Computed values

crystal, symmetry, case, method, remark, result
reaction Rh(hfac)(CO)2(g) + 9/2 HCHO(g) → Rh(s) + 3/2 C2H2(g) + 17/2 CO(g) + 1/2 H2(g) + 6 HF(g), -, hfac: hexafluoroacetylacetonate, RPBE//rev-vdW-DF2, "this method missed its lab check, putting depositions too far uphill", "electronic energy change of the reaction, ΔE 3.71 eV; ΔG at 200 °C with each gas at 1 bar -4.88 eV; ΔG at 300 °C with each gas at 1 bar -6.52 eV; ΔG at 400 °C with each gas at 1 bar -8.16 eV"
"acetic acid adsorbed on Si(111), with one H on each top Si atom", -, "molecular adsorption, coverage 0.87 nm⁻²", RPBE-D3//r2SCAN+rVV10, "not checked against measurements; at best metastable, as a reacted form is lower in r2SCAN+rVV10", adsorption energy (negative if bound) -0.20 eV
gaseous ZnEt(vinyl), -, name: ethyl(vinyl)zinc, ωB97M-V//ωB97X-D3(BJ), -, C 2p weight in the hole orbital created by vertical ionization 75 %; H 1s weight in the hole orbital created by vertical ionization 13 %; C 2s weight in the hole orbital created by vertical ionization 7 %; fraction of the orbital vacated by vertical ionization not spanned by the occupied free-atom shells 5 %; RMS radius of the orbital vacated by vertical ionization 2.2 Å
one Hf atom on defect-free freestanding single-layer 1H-MoS₂, -, -, HSE06+rVV10 on r2SCAN+rVV10 geometries, not checked against measurements; a trap on the path costs more to leave; assumes that the spin changes freely, "permeation barrier across the sheet, referenced to the landing site 1.99 eV"
"O-deficient, Gd-doped monoclinic HfO₂ (P21/c), 6.25% of cation sites holding Gd and 1.56% of O sites empty for charge neutrality", -, "coherent with the (001) plane of the polar phase at -1% biaxial strain, in its own most stable orientation, one SQS supercell (Hf₃₀Gd₂O₆₃)", r2SCAN+rVV10, -, crystal density 10.142 g/cm³; effective frequency of the polar lattice vibrations 351 1/cm
alpha-quartz O₂Si, P3₂21, "Si-site Pt (PtSi), charge +1, spin 1/2, about C2 symmetry, nucleus: O with 1 Si at 1.68 Å and 1 Pt at 1.83 Å, 1.83 Å from the atom with the most spin, mean of 2 alike", r2SCAN on HSE06 geometries, the ground state is unsure, ¹⁷O C_Q -6.80 MHz; net spin within the atom's Voronoi cell 0.065 electrons
Mo₂Ni₆P₃, Pmmn, lattice constants a < c < b, DFT (r2SCAN), -, lattice constant a 3.490 Å; lattice constant b 12.839 Å; unit-cell edge length c 5.648 Å
"SiCl₂F/TiSi₂(021) adsorption system (C49 phase, Si outermost layer, axes ordered a < c < b)", -, -, rev-vdW-DF2, this method missed its lab check, "formation energy ΔE_f with respect to gaseous HF, SiH₄, HCl and H₂ -3.62 eV"
the gas-phase dissociative electron attachment e⁻ + CHI3 → CI3⁻ + H, -, -, PBE0-D3(BJ)//ωB97X-D3(BJ), not checked against measurements, thermodynamic threshold energy at 0 K 1.38 eV
amorphous In-Ga-O with In:Ga = 1:1, -, "O atom (neighbours Ga at 1.81 Å (which has 5 O), In at 2.06 Å (5 O), In at 2.10 Å (5 O); 2.47 Å from the defect) at interstitial H (charge -1; as H on metal; nearest metals Ga at 1.7 Å, In at 2.0 Å, Ga at 3.3 Å, In at 3.3 Å and In at 3.4 Å)", HSE06 on r2SCAN geometries, "such values missed their lab check; a learned potential made the glass; usually not the lowest form at this charge; the sign means little, as η is near 1", C_Q(¹⁷O) 5.16 MHz; quadrupolar asymmetry 0.97
gaseous Cu(hfac), -, hfac: hexafluoroacetylacetonato, ωB97M-V//PBE0-D3(BJ), -, spin multiplicity 2S+1 of the electronic ground state 1
bare TiN(100) surface, -, "reaction Ru(EtCp)2 → C14H17Ru* + H* (by C-H scission, on the surface's metal atoms; Ru(EtCp)2 = bis(ethylcyclopentadienyl)ruthenium) at a full inhibitor layer of butanethiol (bound by BuSH → C4H9S* + ½ H2; 5.6 per nm²), less one molecule per cell,, lateral cell area 1.78 nm², under 10 Pa of gas", transition-state theory on rev-vdW-DF2//r2SCAN+rVV10, "not checked against measurements; from a constrained structure, not a true saddle; the final products' energy is unknown; the inhibitors move aside, over an unknown barrier; the reference layer relaxed to a lower form; with estimated vibrations", "common logarithm of the net per-site reaction rate in s⁻¹ at 150 °C, competition from other reactions ignored -29.8; common logarithm of the net per-site reaction rate in s⁻¹ at 250 °C, competition from other reactions ignored -24.3; common logarithm of the net per-site reaction rate in s⁻¹ at 350 °C, competition from other reactions ignored -20.5"
"WO₃ (amorphous, OH: 4.1 nm⁻², W native oxide model) vs HfO₂ (amorphous, OH: 6.7 nm⁻²)", -, "initial uptake of MoO2Cl2 after the inhibitor acetylacetone (enol) (100 Pa; a layer with a one-molecule gap in each cell wherever it stays), p_precursor = 10 Pa", transition-state theory on optB88-vdW//r2SCAN+rVV10 (no better than guessing on published processes), "r2SCAN+rVV10 missed its lab check on sticking probabilities; first steps on ideal surfaces, not a film's selectivity; one patch of a glass that a learned potential made; the limits are for a further step that takes 1 s or no time; this approach missed its lab check on selectivity; uptake on HfO2 is rough; uptake on oxidised W is rough", "lower limit of log10 of the uptake rate on oxidized W over that on HfO₂ at 250 °C -2.4; upper limit of lg(R_W,ox/R_HfO₂) at T = 250 °C -0.6"
aqueous equilibrium [VO2F2]⁻ + HF + H2O ⇌ [VOF3(OH)(H2O)]⁻, -, -, PBE0-D3(BJ)/SMD//B3LYP-D4 with 12 explicit outer waters, "not checked against measurements, and ωB97M-V/SMD's mean absolute error on binding constants is 1.8 log units", log_10 K (25 °C) -2.9
interstitial nitrogen in a monoclinic HfO₂(010) stack between W(110) electrodes, -, "1.3 Å from the outermost atomic plane of the electrode at interface 1, 9.4×10¹³ cm⁻²", LAK, one site in one model, Bader electron transfer from the defect to the electrode -1.35; Bader effective charge of the N atom (negative = electrons gained) -1.66 e
HF-induced splitting of the Si–N bond in a water-solvated silicon nitride cluster (Si(NH₂)₃-N(SiH₃)₂), -, "1 M etchant, 3 more waters treated explicitly, associative channel", PBE0-D3(BJ)/SMD//B3LYP-D4, this method missed its lab check, "Gibbs free energy change for forming the third intermediate (adduct) from the isolated reactants at 25 °C -46.1 kJ mol⁻¹; Gibbs free energy of the fourth transition state (2 H transfers) relative to the separated reactants at 25 °C 18.0 kJ mol⁻¹; relative Gibbs energy of intermediate 4 (adduct, 25 °C, separated reactants taken as zero) 16.7 kJ mol⁻¹; Gibbs free energy of the product complex relative to the separated reactants at 25 °C -72.1 kJ mol⁻¹"
aqueous reaction HOOCCOOH + Zn(OH)(OGa(OH)2(H2O))(H2O)2 → Ga(OH)2(OC(O)(C(O)(OH)))(H2O) + Zn(OH)2(H2O)2, -, "un-ionized molecules at 1 M in pure water, without explicit solvation", r2SCAN-D4/SMD//B3LYP-D4, checked against only a few measurements, ΔG at 25 °C 44.5 kJ mol⁻¹
"breaking of the Si-C bond in a cluster model of SiC or SiCO, Si(OH)₃-CH₂SiH₃, by H2O in the aqueous phase", -, "+3 explicit H2O, pure H2O, associative", B3LYP-D4/C-PCM, this method missed its lab check, "Gibbs free energy rise ΔG (25 °C, between the two barrier-defining points of ωB97M-V) 194.8 kJ mol⁻¹"
asymmetric 29° grain boundary (3 -1 0)/(-1 1 0) in δ-Ni2Si, -, -, DFT (r2SCAN), not checked against measurements; may depend on the cell's size, excess energy of the grain boundary per unit area 0.98 J/m2
Nb adatom on the Si-terminated C40 NbSi₂(10-10) surface, -, "surface reconstructed within the as-cleaved cell, lowest-energy structure found", r2SCAN + transition-state theory with r2SCAN vibrations, this method missed its lab check on pure metals' adatoms; its lowest form is Nb on Si's site plus Si adatom; a lower path may exist; may not be converged with the cell's size; uses lower magnetic states in which it wasn't relaxed, "log10[D_d (cm²/s)] along [010] at T = 300 °C -16.6; log10 of the surface diffusion coefficient for mass transport times layer thickness, δD_s in cm³/s, at 100 °C along [010] for the stoichiometric crystal -52.8; log10 of the surface diffusion coefficient for mass transport times layer thickness, δD_s in cm³/s, at 300 °C along [010] for the stoichiometric crystal -37.6; log10 of the surface diffusion coefficient for mass transport times layer thickness, δD_s in cm³/s, at 400 °C along [010] for the stoichiometric crystal -33.4"
a free-standing (001) film of 2 cation layers cut from polar orthorhombic (Pca21) ZrO2, -, "polar axis c, with 2 H2O taken up on each face and 1 × (H⁺ taken off on the positive face and H⁺ added on the negative face) per 27 Å² cell", r2SCAN on r2SCAN+rVV10 geometries, "not checked against measurements; rough, as the bare film leaves this phase", ΔE per cell for H₂O uptake by the bare film (ΔE < 0 is favorable) -5.104 eV
Cu(111) (bare) against a-Si₃N₄ terminated by NH₂ at 4.3 per nm² and NH at 4.3 per nm², -, "initial uptake of pentakis(dimethylamido)tantalum with no inhibitor, p_precursor = 10 Pa", transition-state theory on rev-vdW-DF2//r2SCAN+rVV10 (no better than guessing on published processes), "this method missed its lab check on sticking probabilities; first steps on ideal surfaces, not a film's selectivity; one patch of a glass that a learned potential made; the slab has a lower form; this approach missed its lab check on selectivity; uptake on Cu(111) may be too high", log10 of the Cu(111)/Si₃N₄ uptake rate ratio at 150 °C 4.1; log10 of the Cu(111)/Si₃N₄ uptake rate ratio at 250 °C 3.7; log10 of the Cu(111)/Si₃N₄ uptake rate ratio at 350 °C 3.4
Al₇BN₈, Cm, "Al-site Sn (SnAl), ordered-alloy cell, site 4b, N coordination number 4, mean interatomic distance to these N atoms 1.90 Å", DD-RSH-CAM, this method missed its lab check, highest stable charge state 1 e; q_min (lowest stable charge state) -1 e
Mo(110) under 1.5% of biaxial compression, -, -, r2SCAN+rVV10, -, E_vac − E_F 4.8 eV
"N-doped amorphous Ga-Zn-O (one N_O, Ga:Zn = 1:1)", -, at an O position whose bonds measured 1.80 and 1.83 Å to Ga and 1.95 Å to Zn before the defect was introduced, DFT (r2SCAN), "a learned potential made the glass; not checked against measurements, and a related check on crystals missed; a single hole may be bound too weakly; one site in one model", E_c − ε(+/0) 1.24 eV; E_c − ε(0/-) 0.43 eV; ε(+/0) − E_v 0.52 eV; ε(0/-) − E_v 1.33 eV
wurtzite GaN with Sr on 8.33% of the cation sites and Sn on 8.33% of the cation sites, -, "stress-free, one quasi-random Ga40Sr4Sn4N48 cell", r2SCAN+rVV10, -, ECN(N) 3.7; mean interatomic distance from N to its bonded neighbors 1.969 Å
an adlayer of CH3C on Ru(10-15), -, 1.35 nm² cell, rev-vdW-DF2, -, "surface work function at 5.9 adsorbates/nm² 3.73 eV; q_Bader per adsorbate (average, 5.9 nm⁻²) -0.46 e; surface work function at 7.4 adsorbates/nm² 3.60 eV; q_Bader per adsorbate (average, 7.4 nm⁻²) -0.45 e; surface work function at 8.9 adsorbates/nm² 3.38 eV; q_Bader per adsorbate (average, 8.9 nm⁻²) -0.44 e"
RuTaTe₄, Pmn2₁, "crystal structure from r²SCAN, cell edges a, b, c in order of increasing length", r2SCAN with spin–orbit coupling, "without dispersion, so weakly bound layers or chains may lie too far apart", ballistic conductance per unit area across the (001) plane 0.0474 ×10¹⁵ S/m²; ballistic conductance per unit area across the (100) plane 0.242 ×10¹⁵ S/m²; ballistic conductance per unit area across the (010) plane 0.0764 ×10¹⁵ S/m²; ballistic conductance per unit area across the (110) plane 0.233 ×10¹⁵ S/m²; ballistic conductance per unit area across the (101) plane 0.234 ×10¹⁵ S/m²; ballistic conductance per unit area across the (011) plane 0.0699 ×10¹⁵ S/m²
the reaction SiF3CH3* → CH3* + SiF3* on W(110), -, -, harmonic transition-state theory on RPBE//rev-vdW-DF2, "DFT didn't follow the whole path; the reactant is unbound in this method, so this means little", "200 °C forward rate constant, log10(k/s⁻¹) 0.4; 300 °C forward rate constant, log10(k/s⁻¹) 2.1; 400 °C forward rate constant, log10(k/s⁻¹) 3.4"
a-InGaZnO₄ at a low density of 4.75 g/cm³, -, "Ga atom (bonded to 4 O at 1.83 to 1.90 Å), quenched sample no. 4, free of defects", r2SCAN with semicore states, such values missed their lab check; a learned potential made the glass, C_Q(⁷¹Ga) 21.0 MHz
an O vacancy near the interface of HfO2/SiO2 on Si(110), -, "0.6 Å into the amorphous SiO2 from interface 2, the first interface of SiO2 with HfO2, at a site bonded to 2 Hf + 1 Si", hybrid DFT (HSE06), one site in one model; not converged with the cell's size; this method missed its lab check; includes rebonding, mass-weighted distortion ΔQ (+2/0) 17.0 amu^½ Å
SiClI₂* dissociation to SiI₂* + Cl* on the CoSi(100) surface exposing both Co and Si, -, -, optB88-vdW//rev-vdW-DF2, the same calculation in rev-vdW-DF2 missed its lab check, forward activation barrier from the adsorbed reactant 0.48 eV